Simulation summary

RuNiGaAl [Pmmm]; AM05; density of states within about 0.4 eV of the Fermi energy: 0.332 states/eV per atom
Fe₃PtNi₃ [I4mm, #107], (1 0 0) slab, 5.1-Å-thick slab; r2SCAN; largest on-site spin moment: 3.215 μ_B
Sr₃Au₂Ga₄ [C2/m, #12], (0 0 1) slab, 16.9-Å-thick slab; HSE06; work function: 2.54 eV
Cu3Au-type Pt₃Sn; BLYP; density of states within about 0.4 eV of the Fermi energy: 0.331 states/eV per atom